Compound	Symmetry	Functional	ε″ (interband, 3 eV)	ε″ (interband, 5 eV)
YFe4Zn	F-43m, #216	r²SCAN	12	9.6
Pd4Cu3Ga2	P-3m1, #164	r²SCAN	7.1	6.5